Formula, Symmetry, Case, Functional, Remark, Result, measured
CaTaIr, P4/nmm, "(101) surface, 7.5 Å film", PBEsol, -, surface energy 1.65 J/m2, -
BaAg2VSe2S2, "C2, monoclinic", -, PBEsol, -, density 5.442 g/cm³; mean distance to the nearest neighbour 2.445 Å; lattice constant a 9.600 Å; lattice constant b 8.085 Å; lattice constant c 6.589 Å; β of the conventional cell 131.7 °, -
ZrSe2, Fd-3m, -, r²SCANh, -, calculated band gap 0.79 eV, "ZrSe2 (1T, P-3m1): band gap = 1.1 eV"
MgAg2SiSSe3, "Cm, monoclinic", "Cl on the Se site (Cl_{Se}) (site 1 of 2), 1 out of 12", PBEsol, -, substitution energy 0.40 eV, -
scandium cadmium selenide Sc2CdSe4, "I41/amd, tetragonal", "Ti on the Sc site (Ti_{Sc}), 1 out of 8", HISS, doubtful, net spin moment of the cell 1 μB, -
niobium germanide NbGe2, "P3212, trigonal", "Mg on the Ge site (Mg_{Ge}), 1 out of 18", HSE06, -, substitution energy 0.54 eV, -
intermetallic MgInAl, "I4mm, tetragonal", "neutral Al-on-Mg antisite (Al_{Mg}), 27-atom supercell, referenced to the pure elements", PBEsol, doubtful, formation energy 0.36 eV, -
In2Ga2PAs3, Amm2, "Al substituting for In, 1 in 8", HSE06, -, substitution energy -0.62 eV, -